gaseous Sn(OH)(dmap) (name: (1-dimethylamino-2-propoxo)(hydroxo)tin) was studied in ωB97X-D3(BJ), where its Hirshfeld charge on the Sn atom equals 0.35 e, its Hirshfeld charge on the hydroxo ligand equals -0.28 e and its Hirshfeld charge on the 1-dimethylamino-2-propoxo ligand equals -0.06 e.

Within r2SCAN meta-GGA, atomically smooth, adsorbate-free Al-terminated RuAl(111) with the CsCl structure (1×1 lateral periodicity) is found to have a relaxation of the top interlayer spacing (negative if it contracts) of -23.9 %.

Within r2SCAN+rVV10, an M-phase (P21/c) Hf$_{0.5}$Zr$_{0.5}$O$_{2}$ ($\bar{1}$11) film with 2 layers of metal ions and vacuum on both sides (interleaved Hf and Zr atomic planes, adsorbate-free) (remark: not checked against measurements) is found to have a mean bond length of O bound to 2 cations (at the face with the higher vacuum level) of 1.97 Å, a mean Bader charge of O bound to 2 cations (at the face with the higher vacuum level) of -1.21 e, a mean bond length of O bound to 3 cations (at the face with the higher vacuum level) of 2.15 Å, a mean Bader charge of O bound to 3 cations (at the face with the higher vacuum level) of -1.34 e, a mean bond length of O bound to 4 cations (at the face with the higher vacuum level) of 2.20 Å and a mean Bader charge of O bound to 4 cations (at the face with the higher vacuum level) of -1.35 e.

Re substitutional at the Se site of freestanding single-layer 2H-WSe₂ was studied in HSE06 hybrid DFT (remark: a hybrid suits the metal reservoir poorly; a lower bound, as the guest's own compounds aren't counted; not checked against measurements), where its formation energy when neutral (W-rich, with Re from hcp Re) equals 4.76 eV and its formation energy when neutral (Se-rich, with Re from hcp Re) equals 5.74 eV.

Within r2SCAN+rVV10, MoO2Cl2 adsorbed on a full inhibitor layer of butylphosphonic acid (bound by BuPO3H2 + OH* → PC4H10O3* + H2O; 3.4 per nm²) on OH-terminated amorphous TiO$_{2}$ (4.1 OH nm⁻²) (cell footprint 1.46 nm²) (remark: not checked against measurements; one patch of a glass that a learned potential made) is found to have a molecular adsorption energy (negative if bound) of -0.72 eV.

the gas-phase reaction SiMe(NMe2)3 + NH3 → Si(NH2)(NMe2)3 + CH4 was studied in PBE0-D3(BJ) (remark: not checked against measurements; the barrier from the reactants' complex may be much higher), where its activation enthalpy at 298 K (one step, from separated reactants) equals 219.4 kJ/mol and its activation entropy at 298 K and 1 bar (one step, from separated reactants) equals -165 J/(mol K).

Within PBEsol ΔSCF on r2SCAN+rVV10 geometries, a Ga atom (in C2H6Ga; bonded to 2 C, and to 2 Al of the surface) of reacted GaMe3 (split into C2H6Ga (on Al) and CH3 (on Al)) on pristine Al(111) (adsorbate coverage of 0.91 per nm²) (remark: not checked against measurements; other products may be lower) is found to have a core-level Ga 2p3/2 binding-energy shift (relative to Ga bonded to 3 C in gaseous GaMe3, after adding the adsorbate-free surface's work function) of -2.79 eV.

Within LAK on r2SCAN geometries, an O atom (of a hydroxyl; neighbours Zn at 1.94 Å (which has 4 O), In at 2.13 Å (4 O); H at 1.023 Å; 1.02 Å from the defect) at interstitial H (charge -1; as a hydroxyl; nearest metals Zn at 2.5 Å, Ga at 2.6 Å, Zn at 2.6 Å, Zn at 2.6 Å and In at 2.7 Å) in amorphous phase of In-Ga-Zn-O with 3:1:2 cation stoichiometry (remark: such values missed their lab check; a learned potential made the glass; it may ionize in a larger cell; metals trap two of the electrons, and in HSE06 such forms are almost never as stable as charge +1; includes a lasting rearrangement of the glass) is found to have a quadrupole coupling C_Q of ¹⁷O of 5.31 MHz and a field-gradient asymmetry η of 0.34.

the unimolecular decomposition of the free SeO(OH)$_{2}$ cation to O + Se(OH)$_{2}$⁺ was studied in ωB97M-V//ωB97X-D3(BJ) (remark: not checked against measurements), where its dissociation energy at 0 K equals 2.29 eV.

Within B2GP-PLYP-D3(BJ)//ωB97X-D3(BJ), the gas-phase dissociative ionization e⁻ + Mo(PhEt)2 → Mo(PhEt)⁺ + PhEt + 2 e⁻ (PhEt: ethylbenzene) (remark: not checked against measurements) is found to have a thermochemical threshold energy at 0 K of 9.78 eV.

Within HSE06 on r2SCAN geometries, an O atom (bonded to 3 In and 1 Ga; 3.47 Å from the defect) at interstitial H (charge +1; as a hydroxyl; nearest metals Zn at 2.3 Å, In at 2.6 Å, In at 2.7 Å, In at 2.8 Å and In at 2.9 Å) in amorphous phase of In-Ga-Zn-O with 5:1:3 cation stoichiometry (remark: such values missed their lab check; a learned potential made the glass; the sign means little, as η is near 1) is found to have a quadrupole coupling C_Q of ¹⁷O of -2.02 MHz.

Within r2SCAN+rVV10, an M-phase (P21/c) ZrO$_{2}$ (111) film with 5 layers of metal ions and vacuum on both sides (each surface carrying 1 added NH$_{3}$ per 49 Å²) (remark: the same calculation in HSE06 missed its lab check; sensitive to the arrangement of H; the k-mesh can miss a band edge) is found to have an ionisation energy (from the bulk band edge, mean of both faces) of 6.06 eV.